formula, symmetry, system, functional, remark, result
La3YSb4, "Cmmm, no. 65", "Lu substitutional on Y, 1 in 4", r²SCAN, -, density of states within about 0.4 eV of the Fermi energy 0.116 states/eV per atom
Fe3Ge, Fm-3m, "Ni substituting for Ge, 1 in 8", PBEsol, -, density of states within about 0.4 eV of the Fermi energy 0.975 states/eV per atom; spin polarization P close to the Fermi level -9.31 %; net spin magnetisation per cell 43.83 μB; max. atomic spin moment m_s 2.505 μB
AgTeF6, "P-31c, no. 163", "O substitutional on F, 1 in 24", r²SCAN, -, density of states within about 0.4 eV of the Fermi energy 0.172 states/eV per atom
L12 PtNi3, -, -, v2-sregTM, -, density of states within about 0.4 eV of the Fermi energy 1.274 states/eV per atom; spin polarization P close to the Fermi level -61.74 %; max. atomic spin moment m_s 0.775 μB
BaPtBiO6, "P312, no. 149", "neutral H in an interstitial position, 27-atom cell", LAK, -, density of states within about 0.4 eV of the Fermi energy 0.558 states/eV per atom
2H-TaSe2, P63/mmc, "Sb substituting for Se, 6.25% Sb", r²SCAN+D3(BJ), "doubtful: the cells may differ in a second way, such as a distortion that only some of them made, so their differences needn't come from the stated change", density of states within about 0.4 eV of the Fermi energy 0.616 states/eV per atom
Sr3Cu2O7, "I4/mmm, no. 139", "Ba substitutional on Sr (9-fold site), 1 in 12", r²SCAN+D3(BJ)-ATM+SOC, -, density of states within about 0.4 eV of the Fermi energy 0.490 states/eV per atom
Sc8S, "P-62m, no. 189", -, r²SCAN, -, density of states within about 0.4 eV of the Fermi energy 1.044 states/eV per atom